{"formula": "ordered Hg0.5Zn0.5Se0.5Te0.5(11-20) slab", "sg": "R3m, rhombohedral", "case": "film 6.5 angstroms in thickness", "xc": "LDA", "remark": "doubtful: it includes the strain energy of another functional's geometry", "surface energy [J/m²]": 0.4}
{"formula": "CuCo(11-20) slab", "sg": "P-6m2, hexagonal", "case": "film 4.9 angstroms in thickness", "xc": "PBEsol", "surface energy [J/m²]": 2.3}